{"formula": "diamond (carbon)", "case": "substitutional Ge adjacent to substitutional S, charge -1, spin 1/2, about Cs symmetry, nucleus: C with 4 C at 1.51 to 1.55 Å, 5.3 Å from the atom with the most spin, mean of 2 alike", "xc": "PBEsol on HSE06 geometries", "isotropic ¹³C hyperfine coupling a [MHz]": 18.8, "axial ¹³C hyperfine coupling b (A∥ = a + 2b) [MHz]": 0.90, "net spin on the atom (in its Voronoi cell) [electrons]": 0.011}
{"formula": "3C-carborundum", "case": "Si-on-C antisite defect, 3C polytype, charge +1, spin 1/2, about Cs symmetry, nucleus: C with 4 Si at 1.85 to 1.90 Å, 3.18 Å from the atom with the most spin", "xc": "r2SCAN on HSE06 geometries", "remark": "in a test radical the isotropic part was over 25% off the all-electron value", "isotropic ¹³C hyperfine coupling a [MHz]": 12.6, "axial ¹³C hyperfine coupling b (A∥ = a + 2b) [MHz]": 6.39}